Computed values

crystal, space group, system, theory, remark, result
Co2PdNi2, I4/mmm, -, HSE06, doubtful: it includes the strain energy of another functional's geometry, formation energy from the elements -0.12 eV atom⁻¹
MnSrP, No. 129, -, PBEsol+DMFT, -, largest long-lived d-shell local moment in the paramagnetic state 2.046 μ_B; maximum instantaneous local moment of a d shell 2.677 μ_B
Ni₂ZrSi₆, No. 71, -, SevenNet-l3i5 (machine-learned potential), doubtful: it relaxed to a cell whose proportions differ from the given one's by over 8%, mean atomic volume 14.7 Å^3/atom
Ni₂TiSi₆(101̄0) surface, No. 164, 9.6 Å thick, r2SCAN, -, work function φ 4.91 eV
Sr2SnF8, C2/m, "Sb substituting for Sn, 1 in 4", HSE06, -, computed largest gap near EF 3.479 eV; computed HOMO-LUMO gap 1.667 eV; net μ_spin per cell 1 μ_B; highest spin moment of any atom 0.231 μ_B
CaAuInGa, Cmc21, "(110) surface, 4.2 Å film", PBEsol, -, work function φ 3.08 eV
VTaO₅, No. 62, "carbon substitutional on oxygen (C_O) (site 3 of 4), 1 of 20 replaced", PBEsol, "doubtful: differences from other cells or methods may come from unequal k-meshes, smearings or other settings", highest spin moment of any atom 0.811 μ_B
Rb₂GeBr₂I₂, No. 139, -, r²SCAN+SOC, doubtful: it includes the strain energy of another functional's geometry, formation energy from the elements -1.39 eV atom⁻¹
D022 titanium trialuminide, -, "ruthenium substitutional on aluminum (Ru_Al) (site 2 of 2), 1 of 27 replaced", r2SCAN, -, average DOS within approximately ±0.4 eV of the Fermi level 0.471 states/eV per atom
Pd₂Ta, -, "(001) thin film, slab thickness of about 12 Å", PBEsol, -, work function φ 5.20 eV
Al₂NbHf₃, No. 164, -, vdW-DF-cx, -, average DOS within approximately ±0.2 eV of the Fermi level 0.890 states/eV per atom
Ni3Sn-type InTi₃(101̄0) surface, -, 10.1 Å thick, v2-sregTM, -, work function φ 4.25 eV
BiSbSe2Te, R3m, "Ti substituting for Sb, 25% Ti", HSEsol, -, computed HOMO-LUMO gap 0.494 eV; net μ_spin per cell 0.998 μ_B; highest spin moment of any atom 0.877 μ_B
Co₈Ge, No. 139, "neutral carbon at an interstitial site (Cᵢ), 27-atom simulation cell", r²SCAN+rVV10, -, average DOS within approximately ±0.4 eV of the Fermi level 0.855 states/eV per atom; spin polarization ratio near the Fermi energy -63.67 %; net μ_spin per cell 38.73 μ_B; highest spin moment of any atom 1.907 μ_B
AlCuZr(112̄0) surface, No. 187, 4.2 Å thick, HSE06, -, computed band gap 0.00 eV
FeMgLiO₃, No. 5, "neutral vacancy on the lithium sublattice (V_Li), 36-atom simulation cell", r2SCAN, -, net μ_spin per cell 1 μ_B; highest spin moment of any atom 3.972 μ_B